Crystal  Symmetry  Method  Result
SnGe2Se2Te  P3m1  DFT (PBE)  V/N 26.6 Å³/atom
Cd3SSeTe  Cm  GLLB-SC  electron effective mass m* 0.11 mₑ